DFT-PBEsol run on MoRu2Ni2 [#107] finished: bulk modulus = 280 GPa
mBJ run on Al5AsSb4 [#82] finished: computed smallest direct gap = 2.165 eV